DFT results

| compound | system | method | remark | result |
|---|---|---|---|---|
| intermediate in the aqueous cleavage of the Si-O bond of Si(OH)F2-OSiH3 (a cluster model of SiO2) by water (helped by NH3) | 3 further explicit waters, etchant at 1 mol/L, associative path; at this point: adduct | ωB97M-V/SMD//B3LYP-D4 | - | Si-O WBO (bond to leaving group) 0.68; IAO-derived charge of the silicon center 1.95 e; IAO partial charge of the leaving oxygen atom -1.03 e |
| the reaction Si3H8* → SiH3SiH2SiH2* + H* on Si-terminated C54-TiSi2(111) precovered with 8.8 Si per nm² | 1.36 nm² cell | rev-vdW-DF2 | not checked against measurements | reaction energy for separately adsorbed reactants and products -0.61 eV |
| phenol adsorbed on amorphous SiO2 with 4.1 OH per nm² | adsorbed as the whole molecule, 0.69 per square nanometre | r²SCAN+rVV10 | one small patch, and a learned potential made the glass; the surface is metastable, as it has a lower form | shortest H-bond distance r(H···O), surface-donated 1.65 Å; maximum change in O–H bond length upon adsorption 0.014 Å; maximum change in C–O bond length upon adsorption 0.013 Å |
| an isolated pair of neutral O and Ta atoms | lowest electronic state found, relative to the separate atoms | scalar-relativistic r²SCAN | not checked against measurements; lacks spin-orbit coupling, which matters here | interaction energy ΔE<sub>int</sub> at 0.8 Å 142.7 eV; interaction energy ΔE<sub>int</sub> at 0.9 Å 79.16 eV; interaction energy ΔE<sub>int</sub> at 1 Å 43.00 eV; interaction energy ΔE<sub>int</sub> at 1.1 Å 21.62 eV; interaction energy ΔE<sub>int</sub> at 1.2 Å 8.406 eV; interaction energy ΔE<sub>int</sub> at 1.3 Å 0.339 eV |